formula & symmetry & system & method & remark & result \\
\hline
amorphous In-Ga-O with In:Ga = 1:5 & - & O atom (bonded to 3 Ga; 2.84 Å from the defect) at interstitial H (charge -1; as H on metal; nearest metals Ga at 1.5 Å, Ga at 2.7 Å, Ga at 2.9 Å, In at 3.2 Å and Ga at 3.3 Å) & HSE06 on r2SCAN geometries & such values missed their lab check; a learned potential made the glass; usually not the lowest form at this charge; includes a lasting rearrangement of the glass & electric quadrupole coupling constant C_Q of the O-17 nucleus 5.33 MHz \\
amorphous In-Ga oxide (In:Ga = 2:1) & - & O atom (bonded to 4 In; 3.34 Å from the defect) at an O vacancy (charge 0; the missing O was bonded to 4 In; nearest metals In at 1.8 Å, In at 2.1 Å, In at 2.3 Å, In at 2.7 Å and Ga at 3.7 Å) & LAK on r2SCAN geometries & such values missed their lab check; a learned potential made the glass & electric quadrupole coupling constant C_Q of the O-17 nucleus 2.09 MHz \\
the aqueous conversion of [Co(C2H3O2)3(H2O)3]⁻ (octahedral, quartet, ligand bound by 3 carboxyl O) to [Co(C2H3O2)3(H2O)2]⁻ (octahedral, quartet, ligand bound by 4 carboxyl O) & - & balanced by liquid water; ligand, in any protonation state: acetate & LC-ωPBE-D3(BJ)/SMD//B3LYP-D4 with no outer waters & not checked against measurements & standard Gibbs free energy change at 25 °C -4.4 kJ mol⁻¹ \\
amorphous multicomponent oxide with In, Ga and Zn cations in a mole ratio of 3:1:1 & - & In atom (bonded to 6 O at 2.03 to 2.45 Å), quenched structure 8, no defects & r²SCAN & such values missed their lab check, which had only other elements; a learned potential made the glass & ¹¹⁵In C_Q 187 MHz; ηQ 0.84 \\
wurtzite aluminium nitride & #186 & Mg incorporated on the Al sublattice complexed with Li incorporated on the Al sublattice, charge 0, spin 3/2, about Cs symmetry, nucleus: N with 3 Al at 1.86 to 1.87 Å and 1 Li at 2.03 Å, 3.08 Å from the atom with the most spin & HSE06 & - & p-orbital spin population in the atom's PAW sphere 0.141 electrons \\
α-aluminium oxide & #167 & Mg incorporated on the Al sublattice complexed with Ga incorporated on the Al sublattice, charge +1, spin 1, about C1 symmetry, nucleus: O with 4 Al at 1.87 to 2.01 Å, 2.5 Å from the atom with the most spin & r2SCAN on HSE06 geometries & in a test radical the isotropic part was over 25% off the all-electron value & ¹⁷O hyperfine coupling (Axx + Ayy + Azz)/3 -10.2 MHz; ¹⁷O anisotropic hfi parameter (A∥ − a)/2 -11.7 MHz \\
B1 magnesia & - & Fe incorporated on the Mg sublattice, charge +2, spin 2, about D4h symmetry, nucleus: O with 1 Fe at 2.09 Å and 5 Mg at 2.11 to 2.16 Å, 2.09 Å from the atom with the most spin, mean of 2 alike & r2SCAN on HSE06 geometries & - & CQ(¹⁷O) -1.97 MHz; local spin population from Voronoi analysis 0.151 electrons \\
amorphous Ga-Zn-O with Ga:Zn = 5:1 & - & Ga atom (bonded to 5 O at 1.81 to 2.13 Å), quenched structure 4, no defects & HSE06 on r2SCAN geometries & such values missed their lab check; a learned potential made the glass & C_Q(⁷¹Ga) 20.5 MHz \\
Zr(N(CH3)2)Cp adsorbed on Al-terminated D023-ZrAl3(110) & - & - & rev-vdW-DF2 & - & closest Zr(ads)–Al(surf) contact 2.85 Å; closest N(ads)–Al(surf) contact 1.97 Å; d(Zr–N) in the adsorbate 2.30 Å; d(C–N) in the adsorbate 1.47 Å; longest Zr–C bond in the adsorbed species 2.56 Å; max. C-C bond length (adsorbate) 1.43 Å \\
hydrogen-terminated silicon (111) surface (one H per topmost atom) after uptake of 5.2 HF per square nanometer & - & recoil ejection of F from the surface, outward normal impulse on an outermost fluorine atom bound to 1 surface silicon atom, recoil energy 8.741 eV, one trajectory in a 1.15 nm² simulation cell at 0 K & r2SCAN molecular dynamics & - & outward z-displacement of F at time 71.68 fs 3.53 Å \\
cleavage of the Ta–O bond by HF in water for the TaO(OH)2-OTaO(OH)2 cluster model of Ta2O5 & - & explicit solvation by 2 extra H2O, etchant conc. 1 M, alternate mechanism to the lowest found, via initial addition of the new ligand to the metal & LC-ωPBE-D3(BJ)/SMD//B3LYP-D4 & this method missed its lab check; the metal has fewer neighbors than in many solids, so may react far more easily than its film; the metal may hold too few waters; ωB97M-V's barriers on metals are below measured ones; forms with a further bridge, which can be much lower, were left out & activation free energy at 25 °C (largest rise from the reactants or any earlier minimum) 71.5 kJ mol⁻¹ \\
NbN (niobium mononitride) & #225 & pure shear stress on the (001) plane in the [100] direction & GGA-PBEsol & in r2SCAN the structure is unstable, or nearly so, even before it's strained & shear force per unit deformed area at 1.4% shear strain 1.00 GPa; shear force per unit deformed area at 3.5% shear strain 2.81 GPa; shear force per unit deformed area at 7% shear strain 5.75 GPa; shear force per unit deformed area at 8.8% shear strain 6.83 GPa; shear force per unit deformed area at 10.5% shear strain 7.80 GPa; shear force per unit deformed area at 11.4% shear strain 8.02 GPa \\
interstitial-type H defect near the boundary of non-crystalline HfO2 on non-crystalline In2O3 & - & 2.1 Å into a-HfO2 from interface 1, q = +1: 1 O neighbors, q = -1: 2 Hf + 1 In neighbors, EF = E_VBM(a-In2O3), H2 molecule reference & HSE06 & one site in one model; not checked against measurements & E_f (q = +1) -3.40 eV \\
a Ge vacancy near the interface of SiO2 on Si0.5Ge0.5(001) strained to Si & - & 4.9 Å into the Si0.5Ge0.5 from interface 2, at a site bonded to 2 Ge + 2 Si & HISS & one site in one model; not converged with the cell's size; the same calculation in HSE06 missed its lab check & effective correlation energy U_eff at charge state 0 0.32 eV \\
bromine at the coincidence-lattice interface of copper (111) with the nitrogen-terminated (111) face of TiN & - & 0.66 nm² of interface per solute atom, surface cell ratio 4:3, relative rotation 30°, residual TiN strain -2.4% / -2.4% & GGA-PBEsol & not checked against measurements; an idealized interface, with no sites tried inside the TiN & energy change on moving the solute from a substitutional site in bulk Cu to the most stable segregation site 0.05 eV \\
unfunctionalized GaN(10-10) & - & ordered monolayer of the phosphonic acid C12H27O3P (R-PO(OH)2 → RPO3H* + H*, R = dodecyl, H* on a surface anion), molecules packed at 3.04 per nm², 1 to a cell & optB88-vdW on rev-vdW-DF2 geometries & not checked against measurements; protons moved, so the layer isn't quite the equation's product & reaction energy per molecule relative to the uncoated surface and gas-phase molecules (negative = favorable) -6.56 eV \\
OH-terminated amorphous SiO2 (4.1 OH nm⁻²) & - & Ti atom (in Br2Ti; bonded to 2 Br, and to 2 O of the surface) of the adsorbed product of the step O-H* + O-TiBr3* → (O)2TiBr2* + HBr (earlier: TiBr4 binds at O-H and loses Br as HBr), areal coverage of 0.69 per square nanometer & r2SCAN on r2SCAN+rVV10 geometries & one small patch, and a learned potential made the glass; the surface is metastable, as it has a lower form; the product may have lower forms & Bader atomic charge q(Ti) in the electronic ground state 2.09 e; Ti Bader charge (core-hole state, incl. hole charge) 1.83 e; Bader electrons gained by the adsorbate upon core-hole creation (overestimates the charge transfer) 0.53 \\
β-Si3N4(0001) passivated by 6.0 NH2 and 6.0 NH per nm² & - & etch step (*N)SiF3 + CF4(g) → *N(CF3) + SiF4(g) (CF4 breaking the last Si-N back bond; once the site has reacted with 2 HF; the site also has a dative bond), 1.50 nm² supercell & rev-vdW-DF2//r2SCAN+rVV10 & not checked against measurements; the reference surface relaxed to a lower form & adsorption energy before reaction (negative if bound) -0.14 eV; net reaction energy including product desorption, relative to the separated reactants -0.35 eV \\
amorphous In-Ga-Zn oxide (In:Ga:Zn = 1:1:4) & - & O atom (bonded to 4 Zn; 2.58 Å from the defect) at an O vacancy with one H 3.4 Å away (charge -1; as H on metal; the missing O was bonded to 1 Ga and 2 Zn; the metals nearest to the vacant site are Zn at 1.6 Å, Zn at 1.7 Å, Zn at 2.1 Å, Zn at 2.2 Å and Zn at 3.3 Å) & HSE06 on r2SCAN geometries & such values missed their lab check; a learned potential made the glass; it may ionize in a larger cell; metals trap two of the electrons, and in HSE06 such forms are almost never as stable as charge +1; includes a lasting rearrangement of the glass & electric quadrupole coupling constant C_Q of the O-17 nucleus -2.64 MHz \\
Pca2₁ ZrO2 with 3.12% Sc on cation sites and 1.56% Cl on anion sites & - & stress-free, single Zr31ScO63Cl special quasirandom structure, collective polarization reversal through the Pbcm intermediate with oxygen crossing the cation planes & GGA-PBEsol & not checked against measurements & activation barrier for ferroelectric switching 119.8 meV per formula unit; energy offset of the reversed-polarization state from the starting state, without dopant migration 0.0 meV per formula unit; spontaneous polarization Ps (half the switched charge along c) 63.9 μC/cm² \\
Ru thermal ALD on Ru(0001) with Ru(Me-amd)2(CO)2 as the precursor and HCOOH as the co-reactant & - & doses: 10 Pa for 2 s then 100 Pa for 10 s, with 5 s purges, Me-amd: N,N'-dimethylacetamidinate & a mean-field microkinetic model on optB88-vdW//rev-vdW-DF2 (worse than guessing on published processes) & this model missed its lab check; the precursor already loosens a ligand as it lands; the model has no sink for the precursor's carbon, so any that stays limits growth; self-limited growth & net growth per cycle (GPC) of Ru at 400 °C 3.5 atoms/nm² \\
aqueous cleavage of the Ga-O bond of Ga(OH)2(H2O)-OIn(OH)2(H2O) (a cluster model of an oxide of In, Ga, Zn or Sn, such as IGZO or ITO) by oxalic acid & - & 1 M etchant, 3 more waters treated explicitly, bond from the metal to the incoming group forms first & r2SCAN-D4/SMD//B3LYP-D4 & this method missed its lab check; the change with temperature is unreliable; the metal has fewer neighbors than in many solids, so may react far more easily than its film; the metal may hold too few waters; ωB97M-V's barriers on metals are below measured ones; forms with a further bridge, which can be much lower, were left out & log10 of the Eyring rate constant per bond (s⁻¹) at 80 °C and 1 M etchant 5.2 \\
zinc blende gallium(III) arsenide & - & missing As atom complexed with C incorporated on the As sublattice, charge -1, spin 1/2, about C1 symmetry, nucleus: Ga with 4 As at 2.45 to 2.46 Å, 4.14 Å from the atom with the most spin & PBEsol on HSE06 geometries & this charge is never the stable one; the isotropic part lacks core polarization & ⁶⁹Ga isotropic hyperfine coupling 156 MHz; axial hyperfine coupling constant b of ⁶⁹Ga (with A∥ = a + 2b) 5.18 MHz \\
outward diffusion of O at the Si/Ti-terminated C54-TiSi2(131) surface & - & axes a < b < c, 1.4 O atoms/nm², from its most stable site 2.15 to 4.3 Å deep to that up to 2.15 Å deep & r2SCAN+rVV10 on rescaled rev-vdW-DF2 geometries & not checked against measurements; a lower route may have been missed; not the effective barrier, as the route passes a lower minimum that would trap the atom & energy of the saddle point relative to the starting site, without zero-point energy 0.46 eV \\
4H-SiC & P63mc & Cl on C's site next to Si on C's site, 4H polytype, charge +2, spin 1/2, on the hexagonal site of C and the quasi-cubic site of C, about Cs symmetry, nucleus: Si with 4 C at 1.88 to 1.89 Å and 1 Si at 2.64 Å, 2.64 Å from the atom with the most spin, mean of 2 alike & DD-PBE0 on HSE06 geometries & - & local spin population from Voronoi analysis 0.045 electrons \\
ZrC (zirconium monocarbide) & #225 & B at a vacancy trap on the Zr sublattice, B coordinated to 4 C, host C in off-lattice positions & r2SCAN+rVV10 on rescaled r2SCAN geometries & not checked against measurements; the lone vacancy reconstructs, with host C displaced off the lattice sites & Eb of interstitial B to the vacancy (no ZPE, Eb > 0 for attraction) 4.22 eV; trapping energy of interstitial boron at the vacancy (positive if trapping is favourable, including r2SCAN zero-point energy) 4.25 eV \\
bare TiO2 anatase (101) & - & reaction ZrCl4 → ZrCl3* + Cl* (dissociative adsorption), cell area 1.16 nm² & r2SCAN+rVV10 & charges from the smooth valence density & total Bader charge of the atoms that came from the gas, at the transition state 0.05 e; summed Bader charge of the atoms from the gas phase in the adsorbed-product state 0.11 e \\
H loss from adsorbed SiH3CH3 to give SiH2CH3* and H* on the Ni/Si termination of NiSi(111) after preadsorption of 1.7 CH2CHCH2/nm² & - & supercell area of 1.16 nm² & RPBE//rev-vdW-DF2 & the reactant is unbound in this method, so this means little & energy barrier for the surface reaction from the adsorbed initial state 0.22 eV \\
m-zirconium oxide & - & Mg incorporated on the Zr sublattice complexed with Cl incorporated on the O sublattice, charge -2, spin 1/2, on the O site with 3 Zr at a mean 2.09 Å, about C1 symmetry, nucleus: Zr with 7 O at 2.04 to 2.30 Å, 5.63 Å from the atom with the most spin & DD-PBE0 on HSE06 geometries & not checked against measurements & CQ(⁹¹Zr) -24.6 MHz \\
wurtzite ZnO:Y with 12.5% cation-site substitution and 6.25% of cation sites vacant for charge compensation & - & stress-free, single Zn39Y6O48 special quasirandom structure, collective polarization reversal through the hexagonal-BN-like intermediate & GGA-PBEsol & not checked against measurements; includes an atom's hop to another site & activation barrier for ferroelectric switching 121.1 meV per formula unit; energy offset of the reversed-polarization state from the starting state, without dopant migration 27.3 meV per formula unit \\
bare NiAl(110) & - & ordered monolayer of the alcohol C18H38O (R-OH → RO* + ½ H2, R = octadecyl), 4.33 molecules per nm², 1 per cell & r2SCAN+rVV10 on rev-vdW-DF2 geometries & this kind of calculation missed its lab check; such changes were mostly too negative & work function change upon coating -2.02 eV \\
Nb substituting for Rh at the Σ5 (310)[001] symmetric tilt grain boundary in CsCl-type RhAl & - & most stable site, one solute atom per 0.84 nm² & r²SCAN & - & shortest Nb–Al interatomic distance involving the solute 2.71 Å; shortest Nb–Rh interatomic distance involving the solute 2.83 Å; on-site moment of the Nb solute by Hirshfeld population analysis 0.00 μ_B; Voronoi volume of the Nb solute 16.4 Å³ \\